With RPBE, we obtain for a nanosheet of ScSbSeTe2 (ε = +1% along the shortest lattice translation, zero transverse strain) (remark: doubtful: the k-points may have missed a band edge, or a crossing of bands) an E_vac − E_VBM of 5.69 eV.
With DFT-LDA, we obtain for ZrTa2C3 [C2/m] (C2/m order) a near-Fermi-level density of states (DOS, window half-width ≈ 0.4 eV) of 0.278 states/eV per atom and a configurational energy (Immm ordering taken as zero) of -10.47 meV per atom.